At the HISS level, Tiᵢ in monoclinic HfO₂ (P2₁/c, no. 14) (total spin moment of 0 μB in the 0 charge state and 1 μB in the -1 charge state) (remark: the spin is unsure; a lower electronic state was found; the carrier changes its orbital on the way; from an extrapolated curve; such barriers missed their lab check, and real ones can be far lower) shows a classical electron trapping barrier from configuration-coordinate potential energy curves, defect charge 0 before capture of 0.06 eV and a Marcus-theory energy barrier to electron capture, initial charge 0 of 0.04 eV.